Calculated properties

| compound | case | functional | remark | result |
|---|---|---|---|---|
| Al2SiO5 with an amorphous structure | reaction Al-O + H2 → Al-H + H-O of one molecule with one Al-O bond, site: 1.87 Å Al–O bond (typical), attacked Al CN 5 (O), leaving O with 4 Al neighbours at 84°, 123° and 138° to the bond, empty glass before the molecule comes | r2SCAN+rVV10 | a learned potential made the glass | Bader charge on the attacked Al atom 2.51 e; net atomic charge of the leaving O from Bader analysis -1.68 e |
| LaAlO3 with an amorphous structure | reaction Al-O + H2S → Al-SH + H-O of one molecule with one Al-O bond, at one 1.73 Å bond picked for a low transition state, with the attacked Al bonded to 4 O, and the leaving O to 2 Al and 1 La at angles of 114° and 138° to the bond, before the molecule comes | r2SCAN+rVV10 | a learned potential made the glass | Bader charge on the attacked Al atom 2.48 e; net atomic charge of the leaving O from Bader analysis -1.62 e |
| Zr2Al2O7 with an amorphous structure | reaction Al-O + HCl → Al-Cl + H-O of one molecule with one Al-O bond, at one 1.83 Å bond picked for a low product, with the attacked Al bonded to 5 O, and the leaving O to 2 Al and 1 Zr at angles of 111° and 127° to the bond, before the molecule comes | r2SCAN+rVV10 | a learned potential made the glass | Bader charge on the attacked Al atom 2.50 e; net atomic charge of the leaving O from Bader analysis -1.53 e |
| AlN with an amorphous structure | reaction Al-N + H2S → Al-SH + H-N of one molecule with one Al-N bond, at one 1.81 Å bond picked for a low transition state and for a low product, with the attacked Al bonded to 4 N, and the leaving N to 4 Al at angles of 86°, 109° and 126° to the bond, before the molecule comes | r2SCAN+rVV10 | a learned potential made the glass | Bader charge on the attacked Al atom 2.39 e; net atomic charge of the leaving N from Bader analysis -2.38 e |